DFT results

LAK on r2SCAN geometries run on reduced-density amorphous InGaZnO4 (ρ = 5.24 g cm⁻³), Zn atom (neighbours O at 1.87, 1.96 and 2.06 Å; H at 1.65 Å; nearest metal Ga at 2.76 Å; 1.65 Å from the defect) at an O vacancy holding one H (charge +1; as H on metal; the missing O was bonded to 2 In and 2 Zn; nearest metals Zn at 1.7 Å, In at 2.3 Å, Zn at 2.4 Å, In at 2.8 Å and Zn at 4.3 Å) (remark: such values missed their lab check; a learned potential made the glass; includes a lasting rearrangement of the glass) finished: ⁶⁷Zn quadrupolar coupling constant C_Q = 18.9 MHz, asymmetry parameter η of the electric field gradient tensor = 0.81
HSE06 on r2SCAN geometries run on amorphous In-Ga-Zn oxide (In:Ga:Zn = 5:1:6), Zn atom (bonded to 4 O; 2.78 Å from the defect) at an O vacancy (charge 0; the missing O was bonded to 1 In, 1 Ga and 2 Zn; nearest metals Ga at 1.7 Å, In at 1.8 Å, Zn at 1.9 Å, Zn at 2.8 Å and Zn at 2.9 Å) (remark: such values missed their lab check; a learned potential made the glass) finished: ⁶⁷Zn quadrupolar coupling constant C_Q = 25.8 MHz
LAK on r2SCAN geometries run on amorphous InGaZnO_x (In/Ga/Zn molar ratio 4/2/3), Zn atom (with a share of the trapped electrons; neighbours O at 1.98, 2.04 and 2.06 Å; nearest metal In at 2.61 Å; 3.67 Å from the defect) at an O vacancy holding one H (charge -1; as H on metal; the missing O was bonded to 3 In and 1 Zn; nearest metals In at 2.2 Å, In at 2.2 Å, Zn at 2.3 Å, In at 2.3 Å and Ga at 3.2 Å) (remark: such values missed their lab check; a learned potential made the glass; it may ionize in a larger cell; metals trap two of the electrons, and in HSE06 such forms are almost never as stable as charge +1) finished: ⁶⁷Zn quadrupolar coupling constant C_Q = 14.6 MHz, asymmetry parameter η of the electric field gradient tensor = 0.55
LAK on r2SCAN geometries run on amorphous In-Ga-Zn oxide (In:Ga:Zn = 1:1:4), Zn atom (bonded to 4 O; 3.42 Å from the defect) at an O vacancy (charge 0; the missing O was bonded to 1 Ga and 2 Zn; nearest metals Zn at 1.5 Å, Ga at 1.6 Å, Zn at 1.8 Å, Zn at 3.4 Å and In at 3.6 Å) (remark: such values missed their lab check; a learned potential made the glass) finished: ⁶⁷Zn quadrupolar coupling constant C_Q = -13.5 MHz
HSE06 on r2SCAN geometries run on amorphous InGaZnO_x (In/Ga/Zn molar ratio 1/1/2), Zn atom (bonded to 4 O at 1.94 to 2.02 Å), defect-free, melt-quenched sample 3 (remark: such values missed their lab check; a learned potential made the glass) finished: ⁶⁷Zn quadrupolar coupling constant C_Q = -5.8 MHz
LAK on r2SCAN geometries run on amorphous InGaZnO_x (In/Ga/Zn molar ratio 2/1/2), Zn atom (neighbours O at 1.90, 2.01 and 2.03 Å; H at 1.57 Å; nearest metal Zn at 2.79 Å; 1.57 Å from the defect) at an O vacancy holding one H (charge -1; as H on metal; the missing O was bonded to 1 In, 1 Ga and 2 Zn; nearest metals Ga at 1.5 Å, In at 1.9 Å, Zn at 2.2 Å, In at 3.0 Å and In at 3.6 Å) (remark: such values missed their lab check; a learned potential made the glass; metals trap two of the electrons, and in HSE06 such forms are almost never as stable as charge +1) finished: ⁶⁷Zn quadrupolar coupling constant C_Q = 30.0 MHz, asymmetry parameter η of the electric field gradient tensor = 0.14
LAK on r2SCAN geometries run on amorphous InGaZnO_x (In/Ga/Zn molar ratio 1/3/6), Zn atom (bonded to 3 O; 2.79 Å from the defect) at interstitial H (charge +1; as a hydroxyl; nearest metals Ga at 2.4 Å, Zn at 2.6 Å, Zn at 2.7 Å, Zn at 2.8 Å and Ga at 3.2 Å) (remark: such values missed their lab check; a learned potential made the glass) finished: ⁶⁷Zn quadrupolar coupling constant C_Q = 53.4 MHz
r2SCAN meta-GGA run on amorphous InGaZnO_x (In/Ga/Zn molar ratio 1/4/1), Zn atom (bonded to 6 O; to 4 O without the defect; 3.45 Å from the defect) at an O vacancy (charge 0; the missing O was bonded to 1 In and 2 Ga; nearest metals In at 1.1 Å, Ga at 1.5 Å, Ga at 3.2 Å, Ga at 3.3 Å and Ga at 3.4 Å) (remark: such values missed their lab check; a learned potential made the glass; includes a lasting rearrangement of the glass) finished: ⁶⁷Zn quadrupolar coupling constant C_Q = 18.5 MHz, asymmetry parameter η of the electric field gradient tensor = 0.54